Simulation summary

Q: What does DFT (r2SCAN) give for NaCu3F7 [C2/c] (at 300 K)?
A: The median speed of the phonons responsible for heat conduction along the easiest heat-flow direction is 1.8 km/s and the median τph (heat carriers, highest-κ direction) is 1.7 ps.